First-principles data

Compound & Space group & Case & Theory & Remark & Isotropic part of the ²⁹Si hyperfine tensor [MHz] & Anisotropic ²⁹Si hyperfine constant b (A∥ = a + 2b) [MHz] \\
\hline
alpha-quartz SiO$_{2}$ & P3$_{2}$21 & (Zr$_\text{Si}$ + B$_\text{Si}$) complex, charge 0, spin 1/2, about C1 symmetry, nucleus: Si with 4 O at 1.61 to 1.63 Å, 3.9 Å from the atom with the most spin & DD-PBE0 on HSE06 geometries & the isotropic part lacks core polarization & 1.54 & -0.16 \\
beta-Si3N4 & P63/m & O on N's site next to Si on N's site, charge -1, spin 1/2, on the N site with 3 Si at a mean 1.74 Å and the N site with 3 Si at a mean 1.74 Å, about C1 symmetry, nucleus: Si with 1 O at 1.66 Å, 2 N at 1.73 to 1.75 Å and 1 Si at 2.17 Å, 3.22 Å from the atom with the most spin & HSE06 & the isotropic part lacks core polarization & -29.0 & -3.60 \\